Relaxed structures from a DFT study of the reaction InCH3(g) + H* → InH(CH3)* (insertion in a surface bond) at a surface N atom on H-covered AlN(000-1); H on three top atoms in four

They can include metastable forms, forms that only their symmetry keeps from distorting, and reference structures, such as a clean host or a free molecule. Many lattices were held, and may come from another functional. Learned potentials proposed many of the starting structures, and made any amorphous part.

A slab (48 Al, 1 C, 30 H, 1 In and 51 N atoms), relaxed in r2SCAN+rVV10 with the first 45 atoms held:
131
Lattice="10.7519 0 0 -5.3759 9.3114 0 0 0 27.5" pbc="T T F"
H 0.842 0.057 6
H 2.317 0.795 6
H 7.594 2.252 6
H 6.218 3.161 6
H 7.692 3.899 6
H 2.218 5.356 6
H 0.842 6.265 6
H 2.317 7.003 6
H -3.158 8.459 6
N 1.792 0 6.337
N 7.168 3.104 6.337
N 1.792 6.208 6.337
H 7.168 0 6.707
H -0.896 1.552 6.707
H 4.48 1.552 6.707
H 1.792 3.104 6.707
H -0.896 4.656 6.707
H 4.48 4.656 6.707
H -3.584 6.208 6.707
H -0.896 7.76 6.707
H 4.48 7.76 6.707
Al 1.792 0 8.287
Al 7.168 0 8.287
Al -0.896 1.552 8.287
Al 4.48 1.552 8.287
Al 1.792 3.104 8.287
Al 7.168 3.104 8.287
Al -0.896 4.656 8.287
Al 4.48 4.656 8.287
Al -3.584 6.208 8.287
Al 1.792 6.208 8.287
Al -0.896 7.76 8.287
Al 4.48 7.76 8.287
N 3.584 0 8.875
N 8.96 0 8.875
N 0.896 1.552 8.875
N 6.272 1.552 8.875
N -1.792 3.104 8.875
N 3.584 3.104 8.875
N 0.896 4.656 8.875
N 6.272 4.656 8.875
N -1.792 6.208 8.875
N 3.584 6.208 8.875
N -4.48 7.76 8.875
N 0.896 7.76 8.875
Al 8.96 0 10.747
Al 3.584 3.104 10.748
Al -1.792 6.208 10.748
Al 3.581 0 10.758
Al 0.898 1.549 10.76
Al 6.275 1.557 10.763
Al 8.953 3.104 10.763
Al 6.275 4.65 10.763
Al 0.899 4.662 10.764
Al 3.577 6.207 10.763
Al -4.478 7.763 10.758
Al 0.9 7.754 10.763
N 1.793 -0.001 11.381
N 7.17 0 11.368
N -0.895 1.551 11.369
N 4.479 1.55 11.368
N 1.792 3.102 11.368
N 7.167 3.103 11.394
N -0.897 4.656 11.366
N 4.479 4.655 11.366
N -3.584 6.21 11.369
N 1.792 6.208 11.395
N -0.897 7.761 11.369
N 4.482 7.761 11.369
Al 7.157 0 13.242
Al 4.484 1.546 13.242
Al -0.894 1.559 13.244
Al 1.784 3.104 13.244
Al -0.89 4.646 13.241
Al 4.486 4.665 13.241
Al 7.16 6.207 13.243
Al -0.892 7.765 13.242
Al 4.483 7.753 13.243
Al 1.791 -0.001 13.265
Al 7.167 3.103 13.293
Al 1.792 6.208 13.297
N 3.587 0 13.875
N 8.958 -0.001 13.877
N 6.26 1.534 13.87
N 0.893 1.554 13.87
N -1.774 3.103 13.868
N 3.586 3.104 13.87
N 0.887 4.639 13.869
N 6.263 4.671 13.865
N -1.79 6.207 13.868
N 3.604 6.21 13.869
N 0.884 7.777 13.869
N 6.268 7.756 13.877
Al 8.954 0.002 15.738
Al 3.585 3.111 15.732
Al -1.791 6.201 15.73
Al 0.919 1.519 15.751
Al 6.304 1.607 15.763
Al 8.893 3.106 15.762
Al 6.306 4.597 15.761
Al 0.929 4.713 15.765
Al 3.519 6.206 15.763
Al 0.928 7.704 15.762
Al -4.452 7.791 15.759
Al -1.841 9.309 15.754
N 7.162 -0.001 16.334
N 4.474 1.549 16.331
N -0.895 1.553 16.322
N 1.793 3.106 16.314
N 7.166 3.101 16.293
N -0.895 4.653 16.328
N 4.483 4.659 16.327
N -3.582 6.203 16.312
N 1.792 6.211 16.289
N -0.899 7.761 16.326
N 4.484 7.761 16.338
N 1.789 0 16.351
H -0.872 1.57 17.349
H 1.789 3.061 17.341
H -3.56 6.206 17.337
H 7.174 0 17.358
H 4.471 1.581 17.355
H 4.476 4.646 17.352
H -0.902 4.662 17.353
H -0.905 7.737 17.35
H 4.46 7.745 17.363
In 1.639 0.324 18.737
H -2.449 7.012 18.907
H 6.552 6.83 19.141
C -3.338 7.481 19.349
H -3.198 7.464 20.435

A slab (48 Al, 1 C, 30 H, 1 In and 51 N atoms), relaxed in r2SCAN+rVV10 with the first 45 atoms held:
131
Lattice="10.7519 0 0 -5.3759 9.3114 0 0 0 27.5" pbc="T T F"
H 0.842 0.057 6
H 2.317 0.795 6
H 7.594 2.252 6
H 6.218 3.161 6
H 7.692 3.899 6
H 2.218 5.356 6
H 0.842 6.265 6
H 2.317 7.003 6
H -3.158 8.459 6
N 1.792 0 6.337
N 7.168 3.104 6.337
N 1.792 6.208 6.337
H 7.168 0 6.707
H -0.896 1.552 6.707
H 4.48 1.552 6.707
H 1.792 3.104 6.707
H -0.896 4.656 6.707
H 4.48 4.656 6.707
H -3.584 6.208 6.707
H -0.896 7.76 6.707
H 4.48 7.76 6.707
Al 1.792 0 8.287
Al 7.168 0 8.287
Al -0.896 1.552 8.287
Al 4.48 1.552 8.287
Al 1.792 3.104 8.287
Al 7.168 3.104 8.287
Al -0.896 4.656 8.287
Al 4.48 4.656 8.287
Al -3.584 6.208 8.287
Al 1.792 6.208 8.287
Al -0.896 7.76 8.287
Al 4.48 7.76 8.287
N 3.584 0 8.875
N 8.96 0 8.875
N 0.896 1.552 8.875
N 6.272 1.552 8.875
N -1.792 3.104 8.875
N 3.584 3.104 8.875
N 0.896 4.656 8.875
N 6.272 4.656 8.875
N -1.792 6.208 8.875
N 3.584 6.208 8.875
N -4.48 7.76 8.875
N 0.896 7.76 8.875
Al 3.584 3.105 10.749
Al 3.583 9.308 10.745
Al 0.897 1.551 10.76
Al 6.275 1.557 10.763
Al 8.952 3.109 10.761
Al 0.9 4.663 10.764
Al 6.274 4.654 10.765
Al -1.792 6.207 10.752
Al 3.576 6.207 10.768
Al 0.9 7.749 10.766
Al -4.478 7.76 10.755
Al -1.792 9.31 10.755
N 4.477 1.55 11.368
N 9.849 1.551 11.352
N 1.793 3.107 11.364
N 7.166 3.107 11.389
N -0.893 4.659 11.374
N 4.48 4.656 11.37
N -3.584 6.213 11.38
N 1.792 6.205 11.407
N -0.897 7.76 11.372
N 4.486 7.759 11.374
N -3.581 9.306 11.368
N 1.791 9.308 11.362
Al 4.483 1.551 13.243
Al 9.839 1.557 13.218
Al 1.79 3.114 13.241
Al 4.485 4.665 13.248
Al -0.892 7.763 13.247
Al -3.581 9.305 13.241
Al 1.777 9.304 13.235
Al 7.166 3.111 13.286
Al -0.878 4.646 13.255
Al 1.789 6.196 13.316
Al 7.161 6.215 13.26
Al 4.488 7.752 13.252
N 0.882 1.547 13.794
N 3.582 -0.001 13.874
N 6.267 1.537 13.853
N -1.778 3.105 13.858
N 3.589 3.106 13.87
N 0.892 4.627 13.909
N 6.264 4.68 13.874
N -1.789 6.206 13.884
N 3.606 6.212 13.88
N -4.474 7.773 13.914
N 0.882 7.772 13.876
N 3.577 9.306 13.859
Al 0.891 1.563 15.634
Al 3.545 0.013 15.75
Al 8.944 0.001 15.716
Al 6.312 1.614 15.738
Al 3.544 3.104 15.748
Al 8.888 3.108 15.748
Al -1.78 6.194 15.744
Al 6.294 4.606 15.764
Al 3.517 6.206 15.773
Al 0.927 7.689 15.767
Al -4.45 7.841 15.808
Al 0.963 4.639 15.852
N 9.844 1.55 16.26
N 4.499 1.553 16.298
N 7.164 3.111 16.289
N -0.896 4.642 16.349
N 4.476 4.656 16.331
N -3.582 6.229 16.346
N 1.791 6.196 16.307
N -0.907 7.766 16.336
N 4.48 7.774 16.345
N 1.781 9.309 16.32
N 1.792 0.09 16.389
N 1.797 3.013 16.389
H 7.176 0.016 17.344
H -0.846 1.557 17.284
H 4.556 1.573 17.318
H -0.929 4.619 17.372
H 4.45 4.635 17.355
H -3.564 6.188 17.37
H -0.902 7.756 17.36
H 4.43 7.792 17.368
In 1.875 1.588 18.186
H 0.304 1.572 18.96
H 4.24 0.586 19.232
H 4.316 2.357 19.29
C 3.66 1.493 19.428
H 3.35 1.471 20.475

A slab (48 Al, 1 C, 30 H, 1 In and 51 N atoms), relaxed in r2SCAN+rVV10 with the first 45 atoms held:
131
Lattice="10.7519 0 0 -5.3759 9.3114 0 0 0 27.5" pbc="T T F"
H 0.842 0.057 6
H 2.317 0.795 6
H 7.594 2.252 6
H 6.218 3.161 6
H 7.692 3.899 6
H 2.218 5.356 6
H 0.842 6.265 6
H 2.317 7.003 6
H -3.158 8.459 6
N 1.792 0 6.337
N 7.168 3.104 6.337
N 1.792 6.208 6.337
H 7.168 0 6.707
H -0.896 1.552 6.707
H 4.48 1.552 6.707
H 1.792 3.104 6.707
H -0.896 4.656 6.707
H 4.48 4.656 6.707
H -3.584 6.208 6.707
H -0.896 7.76 6.707
H 4.48 7.76 6.707
Al 1.792 0 8.287
Al 7.168 0 8.287
Al -0.896 1.552 8.287
Al 4.48 1.552 8.287
Al 1.792 3.104 8.287
Al 7.168 3.104 8.287
Al -0.896 4.656 8.287
Al 4.48 4.656 8.287
Al -3.584 6.208 8.287
Al 1.792 6.208 8.287
Al -0.896 7.76 8.287
Al 4.48 7.76 8.287
N 3.584 0 8.875
N 8.96 0 8.875
N 0.896 1.552 8.875
N 6.272 1.552 8.875
N -1.792 3.104 8.875
N 3.584 3.104 8.875
N 0.896 4.656 8.875
N 6.272 4.656 8.875
N -1.792 6.208 8.875
N 3.584 6.208 8.875
N -4.48 7.76 8.875
N 0.896 7.76 8.875
Al 8.96 -0.001 10.748
Al 3.584 3.104 10.748
Al -1.792 6.208 10.748
Al 3.577 0 10.764
Al 0.899 1.546 10.764
Al 6.275 1.557 10.764
Al 8.954 3.103 10.763
Al 0.898 4.659 10.758
Al 6.276 4.65 10.764
Al 3.581 6.207 10.759
Al -4.476 7.765 10.764
Al 0.898 7.756 10.76
N 1.792 0 11.395
N 4.48 1.552 11.366
N 9.856 1.55 11.368
N 1.792 3.105 11.368
N 7.169 3.103 11.394
N -0.894 4.656 11.368
N 4.479 4.657 11.369
N -3.583 6.208 11.366
N 1.792 6.207 11.383
N -0.894 7.759 11.369
N 4.479 7.758 11.369
N 1.793 9.31 11.369
Al 7.161 0 13.243
Al 4.485 1.541 13.24
Al -0.89 1.561 13.243
Al 1.785 3.102 13.242
Al -0.892 4.649 13.243
Al 4.485 4.662 13.245
Al 7.157 6.207 13.241
Al -0.893 7.766 13.244
Al 4.484 7.752 13.244
Al 1.792 0 13.296
Al 7.169 3.103 13.294
Al 1.794 6.208 13.266
N 8.962 0 13.876
N 6.263 1.534 13.867
N 0.888 1.57 13.871
N -1.77 3.105 13.87
N 3.583 3.101 13.869
N 0.895 4.652 13.877
N 6.263 4.671 13.866
N -1.793 6.206 13.871
N 3.589 6.208 13.877
N 6.261 7.743 13.871
N 0.895 7.762 13.871
N -1.774 9.31 13.869
Al 8.962 0.004 15.737
Al 3.591 3.097 15.73
Al -1.798 6.21 15.733
Al 0.929 1.494 15.763
Al 6.303 1.608 15.76
Al 8.895 3.102 15.762
Al 6.306 4.596 15.759
Al 0.922 4.695 15.755
Al 3.542 6.197 15.761
Al 0.912 7.721 15.751
Al -4.446 7.814 15.763
Al -1.857 9.309 15.765
N 1.79 -0.001 16.292
N 4.482 1.547 16.33
N -0.893 1.555 16.332
N 1.794 3.106 16.33
N 7.17 3.101 16.289
N -0.892 4.657 16.33
N 4.484 4.65 16.311
N 7.163 6.205 16.329
N -0.898 7.758 16.315
N 4.476 7.755 16.336
N 1.791 9.308 16.323
N 1.794 6.208 16.353
H 4.475 4.637 17.335
H -0.857 7.737 17.342
H 1.768 9.305 17.349
H 9.851 1.546 17.356
H 4.481 1.558 17.354
H 1.82 3.098 17.354
H -0.919 4.676 17.354
H -3.573 6.203 17.353
H 4.494 7.764 17.361
In 1.553 6.493 18.734
H 3.302 4.189 18.953
H 4.294 5.661 19.076
C 3.327 5.213 19.35
H 3.321 5.132 20.442
